DFT results

DFT-HSE06 predicts that Si(Zn) in kesterite SnZnCu2S4 (1 out of 4) (remark: doubtful: it includes the strain energy of another functional's geometry) has a ΔE_sub of 3.23 eV.
MACE-MPA-0+D3(BJ) (machine-learned potential) gives B(Ge) in orthorhombic CuGeO3 [Pmma, no. 51] (1 out of 8) (remark: not the ground state) a ΔE_sub of -0.87 eV.
PET-OMat-S (machine-learned potential) predicts that Ge(B) in InSrB2O6 [R-3, no. 148] (1 out of 8) has a ΔE_sub of 1.46 eV.
DFT-PBEsol predicts that Ni(Ag) (site 2 of 3) in Cu4Ag5 [C2/m, no. 12] (1 out of 20) has a ΔE_sub of 0.45 eV.
DFT-r2SCAN gives Pt substituting for Co in ZrCo4Au [F-43m] (1 in 16) a ΔE_sub of -0.90 eV.
vdW-DF-C09 gives Na(Ca) (20-fold site) in Au7Pd2Ca3 [C2/m, no. 12] (1 out of 9) (remark: doubtful: it includes the strain energy of another functional's geometry) a ΔE_sub of 1.88 eV.
PET-OMat-S (machine-learned potential) gives Si substituting for In (site 1 of 2) in BaIn2O4 [P21/m] (1 in 8) a ΔE_sub of -0.73 eV.
MACE-MPA-0 (machine-learned potential) gives Cr substituting for Mo in TaMoIr2Co4 [Amm2] (1 in 4) a ΔE_sub of 0.48 eV.
DFT-HSE06 gives As substituting for Te in Cd3HgSe2Te2 [Amm2] (1 in 8) (remark: doubtful: it includes the strain energy of another functional's geometry) a ΔE_sub of 1.77 eV.
r2SCAN+D4 gives Li(Hg) in HgAt2 [P4_2/nmc, no. 137] (1 out of 8) a ΔE_sub of -1.02 eV.
r2SCAN+SOC predicts that Si(C) (site 2 of 2) in W4C3 [I4/mmm, no. 139] (1 out of 15) has a ΔE_sub of 3.31 eV.
MACE-MPA-0+D3(BJ) (machine-learned potential) gives Te(P) (site 1 of 2) in BaGe7P12 [R-3, no. 148] (1 out of 24) a ΔE_sub of 0.66 eV.
PET-MAD-S 1.6 (machine-learned potential) predicts that Si(Ge) in SnV6Ge [Pm-3, no. 200] (1 out of 4) has a ΔE_sub of -0.43 eV.
DFT-r2SCAN predicts that Co substituting for Ti (6-fold site) in TiO [P-62m] (1 in 18) has a ΔE_sub of 3.98 eV.
optB88-vdW predicts that Li(Mg) (13-fold site) in InCuMg4 [C2/c, no. 15] (1 out of 16) (remark: doubtful: it includes the strain energy of another functional's geometry) has a ΔE_sub of -0.22 eV.
DFT-HSE06 predicts that W substituting for Cr in BaCrO4 [I41/a] (1 in 10) (remark: doubtful: two programs disagree under PBEsol) has a ΔE_sub of -2.64 eV.
DFT-HSE06 gives Hf(Ba) in rhombohedral BiBaO3 (1 out of 8) (remark: doubtful: it includes the strain energy of another functional's geometry) a ΔE_sub of -1.55 eV.
DFT-r2SCAN predicts that Si(As) (site 4 of 4) in GaIn7As8 [P2, no. 3] (1 out of 16) has a ΔE_sub of 1.62 eV.
optB86b-vdW predicts that Zn substituting for B (next to 4 N) in B5N3P2 [Imm2] (1 in 35) (remark: doubtful: it includes the strain energy of another functional's geometry) has a ΔE_sub of 1.15 eV.
rev-vdW-DF2 predicts that Bi substituting for Sb (next to 3 Hf and 2 Mo) in HfMoSb4 [Cm] (1 in 32) (remark: doubtful: it includes the strain energy of another functional's geometry) has a ΔE_sub of 0.55 eV.
r2SCAN+rVV10 gives Pb(Si) (next to 6 Hf and 2 Si) in HfSi2 [C2/c, no. 15] (1 out of 20) a ΔE_sub of 2.43 eV.
DFT-r2SCAN predicts that Be substituting for Ir (site 1 of 2) in FeIr3 [P4/mmm] (1 in 24) has a ΔE_sub of -0.08 eV.
TM gives As(Se) in Ag3TeSe3Br [R3m, no. 160] (1 out of 12) (remark: doubtful: it includes the strain energy of another functional's geometry) a ΔE_sub of 0.92 eV.
DFT-r2SCAN predicts that Pb(Sn) (next to 3 Au and 1 Sb) in Sn2Au2Sb [Cmc2_1, no. 36] (1 out of 12) has a ΔE_sub of 0.00 eV.
DFT-PBEsol gives P(Sb) in In2AgAu7Sb2 [C2/m, no. 12] (1 out of 4) a ΔE_sub of 0.88 eV.
DFT-HSE06 predicts that Na substituting for Ca in CaSnO3 [Pnma] (1 in 8) (remark: doubtful: it includes the strain energy of another functional's geometry) has a ΔE_sub of 5.88 eV.
DFT-r2SCAN predicts that Sb(P) in Be2GeSiP4 [I-4, no. 82] (1 out of 16) has a ΔE_sub of 1.49 eV.
SevenNet-l3i5+D3(BJ) (machine-learned potential) gives Sb(Te) (site 3 of 6) in Hg3Cd4SeTe6 [P1, no. 1] (1 out of 12) a ΔE_sub of 0.80 eV.
OFR2 predicts that Mo(Ti) in SnAlTi2 [P4/mmm, no. 123] (1 out of 16) (remark: doubtful: it includes the strain energy of another functional's geometry) has a ΔE_sub of 0.94 eV.
DFT-r2SCAN gives W(Te) in β-TeO3 (1 out of 8) (remark: doubtful: two programs disagree under PBEsol) a ΔE_sub of -5.04 eV.
DFT-PBEsol predicts that Na(Te) (4-fold site) in Ga2Te5 [I4/m, no. 87] (1 out of 20) has a ΔE_sub of -0.73 eV.
vdW-DF-cx gives Co(Ni) (12-fold site) in InNi5P [P4/mmm, no. 123] (1 out of 20) (remark: doubtful: it includes the strain energy of another functional's geometry) a ΔE_sub of 0.62 eV.